bilayer α-In₂Se₃-type In₂S₃ with both fourfold sides at the interface, sliding from AcBbA BcCaB to AcBbA CaAbC stacking, in-plane lattice strained -2% along both axes, site letters run upward, cations lowercase and anions uppercase
functional: DFT-LDA
remark: not checked against measurements; a layer's own planes slip at some shifts, so it may keep its form only by symmetry
shear DW energy (FK model): 0.664 eV/nm
FK-model line energy of a tensile stacking boundary: 1.248 eV/nm
tensile soliton width (Frenkel-Kontorova model): 6.89 nm